Simulation summary

Compound; Symmetry; Method; Result; experiment
Ag3BiSe4; C2/m; r²SCAN; "ρ 7.57 g/cc; E_compound − E_competing phases 28 meV/atom; cohesive energy 2.81 eV per atom; density of states at the Fermi energy 0.36 per eV per atom"; -
diruthenium phosphide (Ru2P); Pnma, orthorhombic; r²SCAN; "ρ 9.82 g/cc; E_compound − E_competing phases 20 meV/atom; cohesive energy 5.76 eV per atom; density of states at the Fermi energy 0.68 per eV per atom"; density 9.855 g/cm³ (x-ray)
La2Au3Sb; Pmm2; r2SCAN+rVV10; "ρ 10.84 g/cc; E_compound − E_competing phases 66 meV/atom; cohesive energy 4.72 eV per atom; density of states at the Fermi energy 0.44 per eV per atom"; -
Sn2CdAs2; R-3m, rhombohedral; r2SCAN+rVV10; "ρ 6.85 g/cc; E_compound − E_competing phases 40 meV/atom; cohesive energy 2.98 eV per atom; density of states at the Fermi energy 0.26 per eV per atom"; -
FeAl6Ge2; P-62m; r²SCAN; "ρ 4.24 g/cc; E_compound − E_competing phases 81 meV/atom; cohesive energy 3.80 eV per atom; density of states at the Fermi energy 0.18 per eV per atom"; -
Be2Si2As3P; C2; r²SCAN; "ρ 3.73 g/cc; E_compound − E_competing phases 4 meV/atom; cohesive energy 3.95 eV per atom"; -
Ba5Bi3O; Pnma; r²SCAN; "ρ 6.01 g/cc; E_compound − E_competing phases 48 meV/atom; cohesive energy 3.73 eV per atom; density of states at the Fermi energy 0.82 per eV per atom"; -
Rh5La2B4; Fmmm, orthorhombic; r²SCAN; "ρ 8.85 g/cc; E_compound − E_competing phases -18 meV/atom; cohesive energy 6.20 eV per atom; density of states at the Fermi energy 0.34 per eV per atom"; -